Computed values

* Zr4VC3N2 [R-3m]: r2SCAN (remark: doubtful: it includes the strain energy of another functional's geometry) E_form -1.34 eV/atom
* NiAgCu2Al6 [P3m1]: LDA E_form -0.28 eV/atom
* Pr2Cr12P7 [Pm]: PBE E_form -0.52 eV/atom
* FeCoNi [Pnma]: PET-OMat-S (machine-learned potential) E_form 0.00 eV/atom
* C4O6 [P2_1/c]: r2SCAN+D3(BJ) E_form -0.75 eV/atom
* VNi [Amm2]: RPA@PBEsol (remark: doubtful: it includes the strain energy of another functional's geometry) E_form -0.10 eV/atom
* SrB2PtO6 [R-3]: PBEsol E_form -2.12 eV/atom
* Ge3SnSe2Te2 [P4mm]: r2SCAN E_form -0.13 eV/atom
* TaNbPd [P4/nmm]: MS-B86bl E_form -0.28 eV/atom
* Cs3RbO8 [C2]: LDA (remark: doubtful: it includes the strain energy of another functional's geometry) E_form -1.22 eV/atom
* Au7Ni2In2 [Immm]: r2SCAN E_form -0.06 eV/atom
* Rb4CsH5 [R-3m]: PBEsol E_form -0.19 eV/atom
* Pt8Li [I4/mmm]: HSE06 E_form -0.23 eV/atom
* AgSnBi [P-43m]: LAK E_form 0.25 eV/atom
* FeB-type HfSi: r2SCAN-L (remark: doubtful: it includes the strain energy of another functional's geometry) E_form -0.75 eV/atom [measured: formation enthalpy = -142 kJ/mol, or -0.737 eV/atom (298 K)]
* NiAu2CuIn2 [P3m1]: PET-OMat-S (machine-learned potential) E_form -0.04 eV/atom
* Sc4NbGa3 [I4/mmm]: MACE-MPA-0 (machine-learned potential) E_form -0.45 eV/atom
* ordered Hf0.75Ti0.25Fe2 [R3m]: PET-OMat-S (machine-learned potential) E_form -0.31 eV/atom
* Ti2PtAl3 [P6_3/mmc]: LDA (remark: doubtful: it includes the strain energy of another functional's geometry) E_form -0.67 eV/atom
* Cd3Hg4STe6 [R3m]: mBEEF (remark: doubtful: it includes the strain energy of another functional's geometry) E_form -0.38 eV/atom
* InGaWO6 [P-31c]: SCAN+rVV10 (remark: doubtful: it includes the strain energy of another functional's geometry) E_form -2.12 eV/atom
* CsCl-type CaCd: r2SCAN E_form -0.38 eV/atom
* Na2ScAsSe2S2 [P2/m]: LDA (remark: doubtful: it includes the strain energy of another functional's geometry) E_form -1.25 eV/atom
* Co2AgSi4 [R-3m]: LAK (remark: doubtful: it includes the strain energy of another functional's geometry) E_form 0.00 eV/atom
* ZrTaAu8 [Cmmm]: WC (remark: doubtful: it includes the strain energy of another functional's geometry) E_form -0.14 eV/atom
* CdBi2S4 [C2/m]: mBEEF (remark: doubtful: it includes the strain energy of another functional's geometry) E_form -0.42 eV/atom
* Ni2P [I4/mcm]: PBEsol E_form -0.35 eV/atom [measured: Ni2P (P-62m): formation enthalpy = -44 kcal/mol (298 K)]
* CdGa4Sb4Se [R3m]: N12 E_form -0.22 eV/atom
* In2Al2Se3Te [Pm]: rev-vdW-DF2 E_form -0.54 eV/atom
* Fr2NiF6 [Fm-3m]: r2SCAN E_form -2.45 eV/atom
* Ti3Co3RhAl [C222_1]: PBEsol E_form -0.58 eV/atom
* rock-salt HfN [Fm-3m]: HSE06 E_form -1.76 eV/atom [measured: formation enthalpy = -369.4 kJ/mol (NaCl type)]